[LAK on r²SCAN geometries] amorphous In-Ga-Zn oxide (In:Ga:Zn = 1:2:1), Ga atom (neighbours O at 1.83, 1.88 and 1.94 Å; nearest metal Zn at 2.96 Å; 1.9 Å from the defect) with the most spin in its sphere at an O vacancy (charge +1; the missing O was bonded to 3 Ga; nearest metals Ga at 1.8 Å, Ga at 1.9 Å, Ga at 2.2 Å, Zn at 2.8 Å and Ga at 3.5 Å) (remark: not checked against measurements; a learned potential made the glass; the isotropic part lacks core polarization; this form is never the stable one in HSE06): A_iso(⁶⁹Ga) = 2727 MHz, principal ⁶⁹Ga hyperfine coupling constant of smallest magnitude = 2642 MHz, intermediate-magnitude principal value of the ⁶⁹Ga hyperfine tensor = 2644 MHz, largest-magnitude ⁶⁹Ga A-tensor principal component = 2895 MHz
[rev-vdW-DF2] (0001)-oriented α-Al₂O₃ with a hydroxylated surface (15.3 bridging OH sites/nm²), band of the O-H stretch of hydrogen-bonded OH bonded to two Al (the higher in wavenumber of 2 such; one mode per cell) at the reacting site before the step O-H* + O-Hf(OH)3* → (O)2Hf(OH)2* + H2O (earlier: HfCl4 binds at O-H and loses Cl as HCl, then H2O replaces the grafted group's Cl with OH, releasing HCl (three times)), 1.4 nm² supercell: avg. bond length (stretching bonds) = 0.979 Å
[PBEsol at r²SCAN's lattice] 2H-AlN, (Mg_Al–B_Al) defect complex, charge -1, C1 symmetry, atom: the defect's B, with 4 N as neighbours: Einstein frequency along the stiffest axis (all other atoms fixed) = 706 cm-1
[RPBE on rescaled r²SCAN geometries] TiSi2 (Cmcm), interstitial N, under 1 bar each of NH3 and H2, if no compound forms (remark: not checked against measurements): common logarithm of the equilibrium N-to-host atom ratio in solid solution at 100 °C = -26.2, common logarithm of the equilibrium N-to-host atom ratio in solid solution at 400 °C = -14.2, common logarithm of the equilibrium N-to-host atom ratio in solid solution at 800 °C = -8.5
[PBEsol ΔSCF on r²SCAN+rVV10 geometries] clean monoclinic ZrO₂(1̄11) slab, surface Zr atom (bonded to 6 O, and to Cl of the adsorbate; 1.3 Å below the adsorbate-free surface's top heavy atom; one of 3 alike) beside intact adsorbed TiCl4, adsorption density 0.75 nm⁻² (remark: its lab check passed, but had no case like this; its calibration, in a metal, may not carry over; less sure for a transition metal in a compound): binding energy E_b of the zirconium 3d5/2 level with respect to the vacuum level of the surface without adsorbates (calibrated to one measured line) = 186.48 eV
[transition-state theory on ωB97M-V//r²SCAN+rVV10] hydroxylated α-quartz SiO₂(0001) with 9.7 geminal silanols per nm², etch step (*O)2Si(OH)2 + HF(g) + NH3(g) → (*O)SiF(OH)2 + *OH + NH3(g) (HF breaking the Si-O back bond, with NH3 as the proton's relay), surface unit cell of 1.44 nm² (remark: r2SCAN+rVV10 missed its lab check on barriers; a lower path may exist; the products lie above the transition state): log10 of the unimolecular rate constant in s⁻¹ at 25 °C, adsorbed state to transition state = -12.7, log10 of the unimolecular rate constant in s⁻¹ at 250 °C, adsorbed state to transition state = -1.8, log10 of the unimolecular rate constant in s⁻¹ at 600 °C, adsorbed state to transition state = 4.0
[rev-vdW-DF2] splitting of adsorbed H₂ into 2 adsorbed hydrogen atoms on the ruthenium (101̄5) surface bearing 2.4 acetylacetonate groups per square nanometer, 1.69 nm² cell, acac: acetylacetonate (remark: not checked against measurements; it may split as it lands): ΔE_rxn (species adsorbed separately) = -0.58 eV
[r²SCAN+rVV10//rev-vdW-DF2] Al(N(CH3)2)2(hfac) adsorbed on Al/Cu-terminated η2-CuAl(001) (axes b < c < a), hfac: hexafluoroacetylacetonate (remark: the same calculation in rev-vdW-DF2 missed its lab check on binding energies): Gibbs adsorption energy within the harmonic approximation at 200 °C and 10 Pa = -2.42 eV, Gibbs adsorption energy within the harmonic approximation at 300 °C and 10 Pa = -2.06 eV, Gibbs adsorption energy within the harmonic approximation at 400 °C and 10 Pa = -1.71 eV
[HSE06] monoclinic HfO₂, (Sr_Hf–N_O) defect complex, charge-state-specific ground-state geometry (remark: the supercell may bias an open shell's anisotropy; not checked against measurements): min eig(P_ij), elastic dipole tensor, q = +2, E_F − E_VBM = 0 (positive for expansion) = 12.2 eV, intermediate principal value of the elastic dipole tensor (positive = expansive) for charge state +2, Fermi level at the VBM = 20.1 eV, P_1 in the +2 charge state for E_F = E_v (elastic dipole principal values ordered P_1 ≥ P_2 ≥ P_3, positive for dilatation of the crystal) = 22.4 eV
[r2SCAN] amorphous InGaZnO_x (In/Ga/Zn molar ratio 1/4/1), O atom (bonded to 2 Ga and 2 Zn; 3.76 Å from the defect) at interstitial H (charge +1; as a hydroxyl; nearest metals Zn at 2.5 Å, Ga at 2.5 Å, Ga at 2.6 Å, Zn at 2.6 Å and Ga at 2.7 Å) (remark: such values missed their lab check; a learned potential made the glass): ¹⁷O C_Q = -2.03 MHz, η (EFG) = 0.43
[harmonic transition-state theory on rev-vdW-DF2] bond scission in adsorbed CH₃I yielding CH₃* + I* on the Ni/Si termination of NiSi(010) (Miller indices for b < a < c) (remark: this method missed its lab check on barriers): log₁₀ of the forward rate constant k_f (s⁻¹) at 200 °C = 5.5, log₁₀ of the forward rate constant k_f (s⁻¹) at 300 °C = 6.6, log₁₀ of the forward rate constant k_f (s⁻¹) at 400 °C = 7.5, log10(k_rev/s⁻¹) at 300 °C, per site at unit coverages = -8.4, log10 of the reaction probability per gas-surface collision at 300 °C = -3.0
[PBEsol] hydroxylated hexagonal La2O3(0001), with 10.0 OH per nm², band of the O-H stretch of weakly hydrogen-bonded OH bonded to three La (one mode per cell) at the reacting site after the step O-H* + O-HfCl3* → (O)2HfCl2* + HCl (earlier: HfCl4 binds at O-H and loses Cl as HCl), 1.2 nm² cell (remark: not checked against measurements; one of several forms of this termination; the product may have lower forms): infrared intensity I_⊥ (per cell, field perpendicular to the surface plane) = 22 km/mol
[r²SCAN on r²SCAN+rVV10 geometries] distorted cubic TaN(100) without adsorbates, surface Ta atom (bonded to H and 5 N; 0.7 Å below the adsorbate-free surface's top heavy atom; one of 2 alike) beside intact adsorbed SiH2(NEt2)2, adsorption density 0.65 nm⁻² (remark: the thin slab distorts; the surface is metastable, as it has a lower form): ground-state QTAIM charge of Ta = 1.70 e, final-state Bader charge of Ta, including the core-hole charge = 1.19 e, highest minus lowest initial-state Ta 4f7/2 core-level shift (CLS) among like atoms = 0.07 eV
[HSE06-D3(BJ)//r²SCAN+rVV10] dimerized Si(100)-(2×1) with one terminal Si-H bond per dimer atom, etch step H2O2(g) → H2O (near the surface, with no covalent bond to it) + O (on the site's neighbour Si and a further Si), with the surface's Si-Si and As-Si parted (the first reaction of H2O2 near the Si-Si back bond of (*Si)2(*SiH)SiH; doped with As; As in place of a subsurface Si, two bonds from the site), 1.18 nm² supercell (remark: not checked against measurements; a state is metallic, and so sensitive to the k-mesh; its electronic state is in doubt): adsorption energy ΔE_ads of the unreacted species (more negative = more strongly bound) = -0.30 eV
[rev-vdW-DF2] Ga in place of one Si atom 3.4 Å below the Si/Ti-terminated TiSi(210) surface, axes b < c < a: Ga height above the topmost atoms of the clean surface = -3.33 Å, Ga off-centering distance = 0.06 Å, closest gallium–silicon contact distance = 2.42 Å, closest gallium–titanium contact distance = 2.56 Å, Ga Bader charge = -0.94 e, maximum host-atom displacement = 0.08 Å
[harmonic transition-state theory on optB88-vdW//rev-vdW-DF2] CF₃CO* → CCF₃* + O* on Ir(111) with 5.8 × 10¹⁴ O atoms/cm² present beforehand, 1.03 nm² surface supercell (remark: the same calculation in rev-vdW-DF2 missed its lab check on clean surfaces' barriers; the barrier may be too high, as the path starts above the reactants' lowest state): log₁₀ of the forward rate constant k_f (s⁻¹) at 200 °C = -7.5, log₁₀ of the forward rate constant k_f (s⁻¹) at 300 °C = -3.9, log₁₀ of the forward rate constant k_f (s⁻¹) at 400 °C = -1.4, log10(k_rev/s⁻¹) at 300 °C, per site at unit coverages = -1.6